{"compound": "N on O's site near the interface of amorphous Al2O3 on amorphous In3GaZn2O8", "system": "0.2 Å into the amorphous Al2O3 from interface 1, at a site bonded to 3 Al", "method": "HSE06", "remark": "one site in one model; a metastable level; this method missed its lab check; includes rebonding", "E − EV of amorphous In₃GaZn₂O₈ for the vertical 0 → -1 transition [eV]": 3.10, "E_rel (q: 0 → -1, after the vertical transition) [eV]": 1.70, "1D configuration coordinate offset ΔQ, charge states 0/-1 [amu^½ Å]": 6.5}